Computed values

Crystal & Symmetry & System & Functional & Remark & Result \\
\hline
AgZn2BO4 & I-42m & (100) facet, slab thickness = 4.7 Å & DFT-HSE06 & - & calculated smallest direct gap 2.557 eV \\
MnNiSn & F-43m & (110) facet, slab thickness = 8.2 Å & DFT-r2SCAN & doubtful & spin polarisation near the Fermi level 22.07 % \\
In3AlGa2P6 & Cm & - & vdW-DF-C09 & - & hole mass (harmonic mean over directions) 0.203 m_e \\
NbW2Mo & Fm-3m & (110) facet, slab thickness = 6.7 Å & DFT-r2SCAN & - & work function 4.7 eV \\
Lu5ScAl2N & I4mm & - & DFT-PBEsol & - & energy of formation -0.6 eV/atom \\
ordered PbS0.6Te0.4 & R-3m & (010) facet, slab thickness = 4.3 Å & DFT-r2SCAN & - & electron affinity 3.1 eV \\
YTlSeTe & P-6m2 & (11-20) facet, slab thickness = 6.3 Å & DFT-PBEsol & - & ionization energy 4.4 eV \\
Hf3ZnO & Cmcm & - & DFT-PBEsol & - & volume 16 Å³/atom \\
SrMg6Zn4 & P-6m2 & Ca substituting for Mg (12-fold site), 1 in 18 & DFT-PBEsol & - & substitution energy 0.1 eV \\
K2NaFeO3 & Cmme & O-site Br (next to 1 Fe), 1 in every 12 substituted & AM05 & doubtful: it includes the strain energy of another functional's geometry & substitution energy 1.6 eV \\
In6AlP6Sb & R3m & neutral Al-on-P antisite defect (site 5 of 6), periodic cell with 42 atoms & DFT (LDA) & doubtful: the moment doesn't fit the electron count, so bands are partly filled on this k-mesh & net spin moment of the cell 1.111 μB; largest spin moment on one atom 0.298 μB \\
Ni8P & I4/mmm & (101) facet, slab thickness = 9.4 Å & DFT-r2SCAN & - & density of states within about 0.2 eV of the Fermi level 1.013 states/eV per atom; spin polarisation near the Fermi level -56.12 %; largest spin moment on one atom 0.736 μB \\
V2ZnN & P63/mmc & neutral N-on-Zn antisite defect, pure-element reservoirs, 32-atom supercell & WC & doubtful: it includes the strain energy of another functional's geometry & defect formation energy 1.0 eV \\
CaSb2F12 & C2 & nanosheet, thickness 1 layer & HSEsol & - & ionization energy 12.5 eV \\
RuAgO4 & P-1 & (010) surface, 9.6 Å film & DFT-r2SCAN & - & mean distance to the nearest neighbour 1.804 Å; distance between the film's outermost nuclei 8.617 Å; shortest distance between two atoms 1.401 Å \\
Y8GaAl2 & P-1 & neutral Ga self-interstitial, periodic cell with 33 atoms & rev-vdW-DF2 & - & density of states within about 0.4 eV of the Fermi level 1.026 states/eV per atom \\
MgGa2Te4 & I-42m & (101) facet, slab thickness = 21.4 Å & DFT-HSE06 & - & mean distance to the nearest neighbour 2.631 Å; distance between the film's outermost nuclei 20.53 Å; shortest distance between two atoms 2.493 Å \\
Cr2Ir3Rh9Pd2 & Fmm2 & - & PET-OMat-S (machine-learned potential) & - & shear modulus (Hill average) 136.1 GPa; Young's modulus (Hill average) 342.9 GPa; highest zone-centre vibration of the computed cell 250.6 cm⁻¹; energy of mixing from CrRh6Pd and CrIr6Pd in the P4/mmm structure -7.370 meV/atom; Poisson's ratio (Hill average) 0.260; longitudinal speed of sound in a polycrystal 5.572 km/s \\
ZrTi2SnS8 & P3m1 & - & HSE06+D3(BJ) & - & calculated widest gap near the Fermi level 1.153 eV; calculated gap between filled and empty levels 1.153 eV \\
Pt2In3 & - & film, in (0001) orientation,, ~11 Å thick, outermost In replaced by Sn & optB88-vdW & - & work function 4.5 eV \\
HfNbAu & P4/nmm & (100) facet, slab thickness = 8.5 Å & DFT-r2SCAN & - & work function 3.8 eV \\
θ-Al2Cu & I4/mcm & Cu-site Ta, 25% Ta doping & HISS+SOC & - & density of states within about 0.4 eV of the Fermi level 0.298 states/eV per atom \\
Ta3WMo2 & Cmmm & - & DFT-PBEsol & - & density of states within about 0.2 eV of the Fermi level 0.710 states/eV per atom; shear modulus (Hill average) 84.49 GPa; Young's modulus (Hill average) 227.7 GPa; Poisson's ratio (Hill average) 0.347; longitudinal speed of sound in a polycrystal 4.829 km/s; transverse speed of sound in a polycrystal 2.334 km/s \\
Mg2Ru2Sn & P4/mbm & - & DFT-r2SCAN & - & volume 18 Å³/atom \\